DFT results

Q: What does GGA-PBEsol give for a neutral Cu interstitial in In4GaAlN6 (space group R3) (24-atom cell)?
A: The calculated widest DOS gap near the Fermi level EF is 0.294 eV and the calculated occupied-unoccupied gap is 0.000 eV.

When TaN (P-6m2) is measured, a = 2.933, c = 2.864 Å (WC type, formed under pressure).
Task: estimate the r²SCAN result for theta-TaN.
Answer: lattice parameter a 2.936 Å and lattice constant c 2.885 Å

Q: What does GGA-PBEsol give for Rh(Ta) (site 1 of 2) in triclinic BiTaO4 (site fraction 1/4)?
A: The lattice parameter a is 5.511 Å, the b is 7.629 Å, the lattice constant c is 7.687 Å, the average bond length at the dopant site (6 nearest neighbors) is 1.954 Å and the change in average atomic volume is -2.164 %.

Task: estimate the r²SCAN result for Sc substituting for Y in a sheet of Y2CI2 (1 in 14).
Answer: electron affinity (EA) 4.5 eV